Simulation summary

Formula	Space group	Case	Functional	Remark	Result
amorphous In-Ga-Zn oxide (In:Ga:Zn = 1:3:2)	-	O atom (bonded to 1 In, 1 Ga and 1 Zn; to 1 In, 2 Ga and 1 Zn without the defect; 2.78 Å from the defect) at an O vacancy (charge 0; the missing O was bonded to 1 Ga and 3 Zn; nearest metals Zn at 1.2 Å, Ga at 1.4 Å, Zn at 3.0 Å, Zn at 3.2 Å and Ga at 3.2 Å)	HSE06 on r²SCAN geometries	such values missed their lab check; a learned potential made the glass; includes a lasting rearrangement of the glass	¹⁷O quadrupole coupling constant (C_Q) 2.44 MHz
180° domain boundary on (11-20) in wurtzite Al0.667Mg0.167Zr0.167N	-	the armchair inversion boundary, one random arrangement of 240 sites	PBEsol on r²SCAN+rVV10 geometries	not checked against measurements	areal energy density of the domain wall 226 mJ/m²; mean areal energy barrier for flat-wall motion over one step 138 mJ/m²
non-crystalline In-Ga oxide of metal composition In:Ga = 1:5	-	O atom (bonded to 1 In and 2 Ga; 3.69 Å from the defect) at interstitial H (charge -1; as a hydroxyl; nearest metals Ga at 2.2 Å, Ga at 2.3 Å, In at 2.7 Å, Ga at 3.3 Å and Ga at 3.6 Å)	r²SCAN	such values missed their lab check; a learned potential made the glass; the structure isn't a minimum in HSE06; it may ionize in a larger cell; metals trap two of the electrons, and in HSE06 such forms are almost never as stable as charge +1	¹⁷O quadrupole coupling constant (C_Q) 4.10 MHz; EFG asymmetry parameter η 0.74
N2 on Ir(111) with 2.5 Me-amd nm⁻² preadsorbed	-	1.61 nm² cell, Me-amd: N,N'-dimethylacetamidinate	rev-vdW-DF2	this method missed its lab check on clean surfaces; the clean surface's cell may differ in width	E_ads − E_ads(clean surface), positive if weaker 0.01 eV
chlorinated rutile TiO2(110), with 2.6 terminal Cl and 2.6 bridging Cl per nm²	-	surface Cl atom (bonded to Cl and Ti; 0.1 Å above the adsorbate-free surface's top heavy atom) beside reacted F2 (split into 2 × F (on Ti)), coverage 0.87 per nm²	r²SCAN on r²SCAN+rVV10 geometries	other products may be lower	Q_Bader of Cl (ground state) 0.00 e
Al2O3	R-3c	cleavage on the (10-14) plane, corundum-type structure, a cut that shares one atomic plane's atoms between the two sides, with O outermost on both sides	r²SCAN+rVV10 on r²SCAN geometries	not checked against measurements; this cut was chosen for its relaxed work, and a flat one may break fewer bonds	rigid decohesion energy (sum over both surfaces, no relaxation) 7.27 J/m²; rigid-block cohesive strength estimated at the separation of maximum traction in r2SCAN 47.6 GPa
non-crystalline Ga-Zn oxide of metal composition Ga:Zn = 1:2	-	O atom (bonded to 2 Ga and 1 Zn; 3.64 Å from the defect) at an O vacancy (charge 0; the missing O was bonded to 4 Zn; nearest metals Zn at 1.4 Å, Zn at 1.4 Å, Zn at 1.7 Å, Zn at 3.1 Å and Zn at 3.4 Å)	r²SCAN	not checked against measurements; a learned potential made the glass; with the core hole its sign may differ	initial-state O 1s binding energy relative to the average for oxygen in the defect-free film -0.11 eV; initial-state O 1s core-level shift (CLS) from the same atom's binding energy in the pristine structure -0.14 eV
gaseous AsO2	-	name: arsenic dioxide	binary-encounter-Bethe (BEB) theory on G0W0 levels//ωB97X-D3(BJ)	not checked against measurements	electron-impact ionization rate constant (Maxwellian EEDF, T_e = 2 eV) 7.3e-17 m³/s; electron-impact ionization rate constant (Maxwellian EEDF, T_e = 3 eV) 8e-16 m³/s; electron-impact ionization rate constant (Maxwellian EEDF, T_e = 5 eV) 6.4e-15 m³/s; electron-impact ionization rate constant (Maxwellian EEDF, T_e = 10 eV) 3.8e-14 m³/s
monoclinic zirconia	P21/c, #14	iron at the zirconium position, charge -2, spin 2, about C1 symmetry, nucleus: O with 2 Zr at 2.00 to 2.03 Å and 1 Fe at 2.15 Å, 2.15 Å from the atom with the most spin	HSE06	-	Fermi contact hyperfine coupling a_iso of ¹⁷O -8.97 MHz; electron–nuclear dipolar coupling constant T for ¹⁷O (A∥ = A_iso + 2T) -1.93 MHz; ¹⁷O quadrupolar coupling constant C_Q -0.42 MHz; EFG asymmetry parameter η 0.45; ∫(ρ↑ − ρ↓) dV over the atom's Voronoi cell 0.049 electrons; net s-electron spin within the atom's projector augmented-wave sphere 0.004 electrons
vanadium trialuminide (Al3V)	I4/mmm, #139	interstitial oxygen atom paired with an aluminum vacancy defect, vacancy on the 2b Al site, D022 structure	RPBE + defect scattering theory	not checked against measurements; only the initial slope, as a whole at.% may add far less; it's magnetic in only some functionals	direction-averaged residual resistivity per atomic percent in the dilute limit 420 μΩ cm per at.%
dissociation of adsorbed MoF5 into adsorbed MoF4 and F on the H-covered, Si-terminated Mo3Si(110) surface (14.8 H nm⁻²)	-	1.35 nm² cell	harmonic transition-state theory on RPBE//rev-vdW-DF2	the layer rearranges into a higher form than its reference, and a lower one may exist; may be too fast, as any rise to the separated fragments isn't counted; further bonds break past the saddle	log10 γ (reaction probability per gas-phase collision with the surface, no blocking by the layer, 300 °C) -0.1
formation of IrH(SiH2Cl)Cl(CO)3 from IrH(CO)3 and SiH2Cl2 by gas-phase oxidative addition	-	-	PBE0-D3(BJ)//ωB97X-D3(BJ)	the same calculation in ωB97M-V missed its lab check on transition metals' reaction enthalpies	ΔH_rxn at 298 K -40.4 kJ mol⁻¹